{"formula": "Cu3Ti4O12", "sg": "Immm", "xc": "r2SCAN+U", "density [g/cm³]": 4.84, "energy above competing phases [meV/atom]": 78}
{"formula": "Cu2HgSnS4", "sg": "I-42m", "xc": "r2SCAN+rVV10", "shear modulus [GPa]": 23, "Young's modulus [GPa]": 64}
{"formula": "ordered InSe0.75S0.25", "sg": "P63mc", "xc": "HSE", "calculated least direct gap [eV]": 1.28}
{"formula": "Ca6SeS5", "sg": "C2/m", "xc": "HSE", "net moment [μB/atom]": 0.00}
{"formula": "ZrFe6Ge4 (0001)", "sg": "R-3m", "xc": "r²SCAN", "work function [eV]": 5.20}
{"formula": "ordered ZnSe0.2S0.8", "sg": "I-4m2", "xc": "r2SCAN+rVV10", "density [g/cm³]": 4.44, "energy above competing phases [meV/atom]": 6, "cohesive energy [eV/atom]": 3.27}
{"formula": "Fe6CoSi", "sg": "R-3m", "case": "double counting: fixed, bands: r2scan, kelvin: 600", "xc": "r2SCAN+DMFT at 600 K with a fixed double counting", "resistivity's change with a tenth of the assumed scattering rate [%]": 11, "paramagnet's power factor at 600 K by DMFT [μW/(cm K²)]": 0.2, "paramagnet's electronic thermal conductivity at 600 K by DMFT [W/(m K)]": 14.8}
{"formula": "LaY3Se6", "sg": "P21/m", "xc": "HSE", "calculated band gap [eV]": 1.42}